First-principles data

Calculations on Ba3 In4 Sr4 (space group Immm) with DFT-r2SCAN yield an incompressibility of 20 GPa.
Calculations on Mg1 Mn2 Rh3 (space group P4/mmm) with DFT-r2SCAN yield an incompressibility of 157 GPa.
With DFT-r2SCAN, we obtain for Ga1 Hf1 Ta2 (space group Cmcm) an incompressibility of 160 GPa.
Calculations on Y2Ni3PtP4 (space group P-4m2) with DFT-r2SCAN yield an incompressibility of 156 GPa.
Calculations on In1 Mg2 Sc1 (space group Cmcm) with DFT-r2SCAN yield an incompressibility of 56 GPa.
Calculations on Ir1 Pd1 Zr6 (space group I4/mmm) with DFT-r2SCAN yield an incompressibility of 122 GPa.
With DFT-r2SCAN, we obtain for Ag1 Co2 In2 Sc5 (space group P4/mbm) an incompressibility of 83 GPa.
Calculations on Fe1 In2 Pt9 (space group P4/mmm) with DFT-r2SCAN yield an incompressibility of 227 GPa.
Calculations on Ba1 F5 Pd1 (space group P-1) with DFT-r2SCAN yield an incompressibility of 44 GPa.
Calculations on K3Co(NO2)6 (space group Fm-3) with r²SCAN+U yield an incompressibility of 27 GPa.
With DFT-r2SCAN, we obtain for Mg3 Sr1 Zn3 (space group P63/m) an incompressibility of 37 GPa.
Calculations on Ba1 Ca1 In2 Sn2 (space group P-3m1) with DFT-r2SCAN yield an incompressibility of 37 GPa.